Simulation summary

[r²SCAN] fcc Cu(111) surface with one Ta adatom per surface cell, surface area per cell: 89 Å²: mean interatomic distance of bonded Cu–Ta pairs linking added atoms and substrate = 2.48 Å